Simulation summary

ordered Hf₀.₅Zr₀.₅O₂ (space group No. 7), F substitutional on O, polar orthorhombic, layer-by-layer Hf/Zr ordering on (001), defect charge +1, O site (nearest neighbors: 2 Hf at 2.04–2.13 Å, 1 Zr at 2.17 Å)
functional: r2SCAN
remark: such values missed their lab check, which had only other elements
initial-state chemical shift of the zirconium 3d binding energy for one atom 2.3 Å from the centre of the defect, referenced to the perfect lattice: 0.26 eV
initial-state chemical shift of the zirconium 3d binding energy for one atom 3.2 Å from the centre of the defect, referenced to the perfect lattice: 0.13 eV

monoclinic ZrO₂ (space group No. 14), Pt substitutional on Zr, charge state -2
functional: r2SCAN
remark: such values missed their lab check, which had only other elements
initial-state chemical shift of the zirconium 3d binding energy for one atom 4.6 Å from the centre of the defect, referenced to the perfect lattice: -0.47 eV

ZrSiO₄ (space group No. 141), vacant Zr site, charge state -2
functional: r2SCAN
remark: such values missed their lab check, which had only other elements
initial-state chemical shift of the zirconium 3d binding energy for one atom 3.5 Å from the centre of the defect, referenced to the perfect lattice: -1.10 eV
initial-state ΔBE(Zr 3d) w.r.t. perfect crystal (one atom at r = 3.6 Å from defect center, 3rd highest value of 3 site types at this r): -1.11 eV
Zr 3d BE shift vs. defect-free bulk in the initial-state approximation (single atom 3.6 Å from the defect centre, 2nd highest in value of 3 environments at this distance): -0.77 eV
initial-state Zr 3d ΔBE referenced to the defect-free host (1 atom, distance to defect center 3.6 Å, algebraic maximum over 3 nonequivalent sites at that distance): -0.46 eV